DFT results

Task: estimate the HSE result for Li substituting for Cu in BaCu2Al3 (P6/mmm) (1 in 12).
Answer: energy of substitution 0.07 eV

Q: What does DFT-LDA give for a Cu_Ni center in ilmenite-type nickel titanium oxide (12.5% Cu-doped) (remark: not the ground state; doubtful: the moment doesn't fit the electron count, so bands are partly filled on this k-mesh)?
A: The net μ_spin per cell is 14.1 Bohr magnetons and the maximum site-projected spin moment is 1.493 Bohr magnetons.